First-principles data

We ran AM05 on Hg6SeSTe4 (Cm) and found that its energy of mixing from Hg3SeTe2 and Hg3STe2 in the Cm structure is 0.429 meV/atom.